* surface reaction CH₂CCH₂* + O* ⟶ CH₂CCH* + OH* on the Mo(111) slab: r²SCAN+rVV10//rev-vdW-DF2 (remark: not checked against measurements) reaction energy (each species adsorbed separately) -0.26 eV